Calculated properties

r²SCAN gives rhombohedral Sc₃Ir₄In (R3̄m, No. 166) a B_0 of 187 GPa.

HSE06 gives hexagonal Bi₂Ge₂Te₅ a calculated minimum vertical gap between the valence and conduction bands of 1.03 eV.

r²SCAN+rVV10 gives cubic K₂Sn₂Se₃ (I2₁3, No. 199) a ΔH_f of -0.85 eV atom⁻¹.

r²SCAN+rVV10 predicts that trigonal Y₂Ag₂InSn (P3m1, No. 156) has a B_0 of 78 GPa.